Computed values

We ran DFT-r2SCAN on the LaMg₈Al₄ (301) surface (I4/mmm) and found that its γ_surf is 0.86 J/m^2. We ran DFT-r2SCAN on a neutral O monovacancy (VO) in delafossite CuInO₂ (in the oxygen-rich limit) and found that its formation energy E_f is 4.16 eV. We ran RPBE on the LuYIr₈B₈ (001) surface (P-4m2) and found that its DFT-RPBE adsorption energy E_ads of C is 2.63 eV. When Hg₈Cd₇WTe₈S₈ (P1) is calculated with r2SCAN+rVV10, the shear modulus G is 10 GPa and the E is 27 GPa. We ran DFT-r2SCAN on the (110) surface of Ba12PtAu6 (Im-3) and found that its γ_surf is 0.28 J/m^2. We ran r2SCAN+rVV10, with faces that a learned potential relaxed and DFT didn't on Sr2TaO4 (I4/mmm) and found that its energy of formation of a 5 nm nanocrystal based on surface slabs optimised with an ML potential instead of DFT is -3.029 eV/atom. We ran HSE06 with spin-orbit coupling where it matters, over all directions on Cu2CdSiO4 (I-4) and found that its electron effective mass is 0.44 mₑ. We ran r2SCAN+rVV10 on scheelite-type SrMoO₄ and found that its bulk modulus B is 78 GPa. Measurements on it find a bulk modulus of 73 GPa. We ran DFT-HSE06 on Ga4Al2O9 (P-3c1) and found that its HSE06 minimum same-k energy spacing from the lowest conduction band to the next near the conduction band minimum (up to 5 eV) is 1.17 eV. When Ca₄Ti₄O₁₁ (P1) is calculated with r2SCAN+U, the shear modulus G is 82 GPa and the E is 209 GPa. We ran DFT-r2SCAN on Mn3Co3Ga2 (R3m) and found that its max. atomic moment is 3.41 μ_B, its Js is 0.74 T, its spin polarization ratio at the Fermi energy (absolute value) is 56 % and its ferromagnetic stabilization energy relative to the lowest competing magnetic order is -108 meV per magnetic atom. We ran DFT-r2SCAN on the SrPbCl₂F₂ (001) surface (P4mm) and found that its γ_surf is 0.19 J/m^2.